{"compound": "LaFe4Si2", "space_group": "P42/mnm", "method": "r²SCAN", "net magnetic moment [μB per atom]": 1.39}
{"compound": "orthorhombic RuLaSiO5", "space_group": "Pbam, no. 55", "method": "r2SCAN+rVV10", "net magnetic moment [μB per atom]": 0.00}
{"compound": "tetragonal MoNb5Sb2", "space_group": "P4_2/mcm, no. 132", "method": "r²SCAN", "net magnetic moment [μB per atom]": 0.00}
{"compound": "orthorhombic RhCu2SrN3", "space_group": "Pmm2, no. 25", "method": "r²SCAN", "net magnetic moment [μB per atom]": 0.01}
{"compound": "V3K2O8 fresnoite", "method": "r2SCAN+U", "remark": "the magnetic order is undecided", "net magnetic moment [μB per atom]": 0.08}
{"compound": "Co4Sn5", "space_group": "P2/m", "method": "r²SCAN", "remark": "the magnetic order is undecided", "net magnetic moment [μB per atom]": 0.81}
{"compound": "NiC", "space_group": "P-3m1", "method": "r2SCAN+rVV10", "remark": "the magnetic order is undecided", "net magnetic moment [μB per atom]": 0.37}
{"compound": "trigonal NiMnTiHfSi2", "space_group": "P31m, no. 157", "method": "r2SCAN+rVV10", "net magnetic moment [μB per atom]": 0.30}
{"compound": "tetragonal Mo2NaKO6", "space_group": "P4/mmm, no. 123", "method": "r2SCANh", "net magnetic moment [μB per atom]": 0.00}
{"compound": "rock-salt AgBr", "space_group": "Fm-3m, no. 225", "method": "r²SCAN", "net magnetic moment [μB per atom]": 0.00}
{"compound": "monoclinic ZrCu3O5", "space_group": "P2/c, no. 13", "method": "r²SCAN", "net magnetic moment [μB per atom]": 0.00}
{"compound": "NiSb2Te5", "space_group": "P3", "method": "r2SCAN+rVV10", "net magnetic moment [μB per atom]": 0.00}
{"compound": "orthorhombic NiFeNbAs", "space_group": "Pnma, no. 62", "method": "r2SCAN+rVV10", "net magnetic moment [μB per atom]": 0.00}
{"compound": "Ba3Cd2Sc2P2O5", "space_group": "I4/mmm", "method": "r²SCAN", "net magnetic moment [μB per atom]": 0.00}
{"compound": "Tl4SnS4", "space_group": "C2/m", "method": "r2SCAN+rVV10", "net magnetic moment [μB per atom]": 0.00}
{"compound": "triclinic SnSi6", "space_group": "P-1, no. 2", "method": "r²SCAN", "net magnetic moment [μB per atom]": 0.00}